First-principles data

According to r2SCAN, Ba₂NpO₆Pt (C2/m) has a hole effective mass along [001] of 0.99 m_e, a m*h,b of 1.3 m_e and an effective hole mass mh along the reciprocal axis a* of 42 m_e.
According to r2SCAN+rVV10, AcI₄Tl (C2/m) has a hole effective mass at 18 degrees from the crystallographic c direction of 0.80 m_e, a hole eff. mass (18° from bc-plane normal) of 2.5 m_e and a m*h,b of 2.6 m_e.